Computed values

With HSE, we obtain for interstitial Au in wurtzite GaN (space group P63mc) (charge +2, spin 1/2, about Cs symmetry, nucleus: Ga with 4 N at 1.88 to 2.22 Å, 1 Au at 2.33 Å and 3 Ga at 2.57 to 2.73 Å, part of the defect, 3.54 Å from the atom with the most spin) (remark: the isotropic part lacks core polarization) a gallium-69 hyperfine parameter along the principal axis of weakest coupling of -4.91 MHz, a ⁶⁹Ga principal hyperfine coupling constant (second largest in magnitude) of -6.75 MHz and a largest-magnitude principal value of the ⁶⁹Ga hyperfine tensor of -9.20 MHz.